DFT results

At the DD-RSH-CAM level, the point defect Pd_Y in Al3YN4 (Cm) (ordered alloy) (remark: less sure for a partly filled d or f shell) shows a transition level above valence band (-1/-2) of 3.40 eV and a transition level below conduction band (-1/-2) of 0.86 eV.

At the DFT (r2SCAN) level, V substituting for Si at the vacancy-type Frank partial dislocation in Si (Fd-3m) (Burgers vector 1/3⟨111⟩, line along ⟨110⟩, fault plane (111), core structure: 5/7 ring, with every atom fourfold, one defect per 15.4 Å of line) shows a distance from V to its nearest atom (at the core, charge 0) of 2.47 Å, a Löwdin charge of V (at the core, charge 0) of 0.70 e, a Hirshfeld moment of V (at the core, charge 0) of 2.35 μB, a distance of its best site from the core's centre (charge 0) of 1.5 Å and an excess Voronoi volume of its best site in the clean core (charge 0) of 5.8 %.

According to LAK on r2SCAN geometries, an O atom (bonded to 2 Ga and 1 Zn; 2.88 Å from the defect) at an O vacancy (charge +2; the missing O was bonded to 3 Ga; nearest metals Ga at 1.7 Å, Ga at 1.9 Å, Ga at 2.5 Å, Ga at 3.3 Å and Zn at 3.3 Å) in a-GaZnO (Ga:Zn = 2:1) (remark: such values missed their lab check; a learned potential made the glass; includes a lasting rearrangement of the glass) has a quadrupole coupling C_Q of ¹⁷O of 4.33 MHz.

According to DFT-PBEsol, tungsten solute at the Σ7 CSL symmetric tilt boundary (321)[-111] in fcc copper (solute coverage of one atom per 0.96 nm²) (remark: only its sign in r2SCAN was checked against measurements) has a Rice-Wang change in the work of separation per solute atom (negative if embrittling) (solute at its most stable site on either fracture surface) of 0.07 eV.

According to transition-state theory on RPBE//r2SCAN+rVV10, the reaction NH3 → NH2* + H* (dissociative adsorption) on bare Pd(111) facet (in-plane supercell area 1.05 nm²) (remark: r2SCAN+rVV10 missed its lab check on barriers; its electronic state is in doubt) has a log10 of the rate of crossing the barrier in s⁻¹ (from the gas at 1 Torr, per free site, 200 °C) of -8.0, a log10 of the rate of crossing the barrier in s⁻¹ (from the gas at 1 Torr, per free site, 300 °C) of -6.1, a log10 of the rate of crossing the barrier in s⁻¹ (from the gas at 1 Torr, per free site, 400 °C) of -4.7, a log10 of the rate constant of crossing the barrier in s⁻¹ (from the adsorbed state, 100 °C) of -5.7, a log10 of the rate constant of crossing the barrier in s⁻¹ (from the adsorbed state, 200 °C) of -1.8 and a log10 of the rate constant of crossing the barrier in s⁻¹ (from the adsorbed state, 300 °C) of 0.8.

According to r2SCAN+rVV10, the etch step *TiCl2 + HF(g) → *TiCl2-F + H (on 1 O), where F is shared with Ti (HF splitting its H-F bond) on rutile TiO2(110) slab chlorinated to 2.6 terminal Cl and 2.6 bridging Cl per square nanometer (site containing one Ti center with initial ligands O (1.83, 1.84, 1.96, 2.01 Å) and Cl (2.47, 2.50 Å), 1.15 nm² slab cell) (remark: includes the strain of a crowded layer; sensitive to the slab's thickness; the saddle covers only a later part of the step) has a Ti-F distance at the transition state (a bond that the reaction forms) of 2.38 Å, a F-H distance at the transition state (a bond that the reaction breaks) of 0.97 Å and a lower bound on the transition state's imaginary frequency of 153 cm-1.

According to harmonic transition-state theory on optB88-vdW//rev-vdW-DF2, the reaction Al(N(CH3)2)3* → Al(N(CH3)2)2* + N(CH3)2* on Al-terminated θ-CuAl2(001) precovered with 2.2 dmap per nm² (1.83 nm² cell, dmap: 1-dimethylamino-2-propoxide) (remark: the same calculation in rev-vdW-DF2 missed its lab check on clean surfaces' barriers; the layer rearranges into a higher form than its reference, and a lower one may exist; the surface itself rearranges; may be too fast, as any rise to the separated fragments isn't counted) has a log10 of the forward rate constant in s⁻¹ (200 °C) of 3.3, a log10 of the forward rate constant in s⁻¹ (300 °C) of 4.9 and a log10 of the forward rate constant in s⁻¹ (400 °C) of 6.1.

According to harmonic transition-state theory on RPBE//rev-vdW-DF2, the reaction MoOCl3* → MoCl3* + O* on Mo(110) precovered with 7.1 CH3 per nm² (1.12 nm² cell) (remark: the saddle has no imaginary mode on a rigid slab; the layer rearranges into a higher form than its reference, and a lower one may exist; may be too fast, as any rise to the separated fragments isn't counted; further bonds break past the saddle) has a log10 of the reaction probability per collision from the gas (300 °C, if the layer doesn't block it) of -12.8.

At the HSE06-D3(BJ) on r2SCAN+rVV10 geometries level, one O2 molecule on suspended graphene containing a double vacancy whose 4 edge atoms are replaced by N (remark: r2SCAN+rVV10 missed its lab check on the few such cases measured; one such state, which may not be the lowest) shows an energy relative to the free gas (dissociated and chemisorbed) of 0.319 eV.

At the DFT (r2SCAN) level, S substituting for Si at the coincidence interface of C54 TiSi2(001) with N-terminated wurtzite AlN(000-1) (most stable site, one solute atom per 0.79 nm², matched at 4:9 surface cells, rotated by 0.1°, AlN strained by 2.5% and 1.9%, with a the shortest axis and c the longest) (remark: an idealized interface, with no sites tried inside the AlN) shows a shortest S-Ti distance from the solute of 2.31 Å, a shortest S-Si distance from the solute of 2.78 Å, a Bader charge of the S solute of -1.20 e and a Voronoi volume of the S solute of 14.9 Å³.

At the LAK on r2SCAN+rVV10 geometries level, 2H-WSe2:Sn (P63/mmc, [Sn] = 6.7×10²⁰ cm⁻³, 4.17% of W sites) (bulk layered compound, periodically repeated neutral dopant, undoped r2SCAN+rVV10 lattice parameters, site symmetry -6m2, scalar-relativistic) (remark: not checked against measurements; another form is close in energy, and other methods may prefer it) shows a shift of the conduction band edge on doping (aligned at the host's cores) of 0.019 eV, a spectral weight kept by the conduction band edge of 86 %, a share of the conduction band edge on Sn of 2.6 % and a spin splitting of the conduction band edge (minority minus majority) of 0.097 eV.

According to transition-state theory on HSE06-D3(BJ)//r2SCAN+rVV10 with a ωB97M-V cluster correction, the etch step (*Ge)(*Si)(*SiH)GeH + HCl(g) → (*Ge)(*Si)GeHCl + *SiH2 (HCl breaking the Ge-Si dimer bond) on dimerized Si0.5Ge0.5(100)-(2×1) with all dimer atoms singly capped by hydrogen (at the reacting Ge, whose initial neighbours H, Si, Si and Ge sit at 1.54, 2.40, 2.46 and 2.44 Å, with cleavage of the 2.46 Å bond, lateral cell area 1.22 nm²) (remark: r2SCAN+rVV10 missed its lab check on barriers; a lower path may exist; one random arrangement of the alloy) has a log10 of the rate of crossing the barrier in s⁻¹ (from the gas at 1 Torr, per free site, 25 °C) of -21.5, a log10 of the rate of crossing the barrier in s⁻¹ (from the gas at 1 Torr, per free site, 250 °C) of -10.9, a log10 of the rate of crossing the barrier in s⁻¹ (from the gas at 1 Torr, per free site, 600 °C) of -5.1, a log10 of the rate constant of crossing the barrier in s⁻¹ (from the adsorbed state, 25 °C) of -15.7 and a log10 of the rate constant of crossing the barrier in s⁻¹ (from the adsorbed state, 250 °C) of -3.9.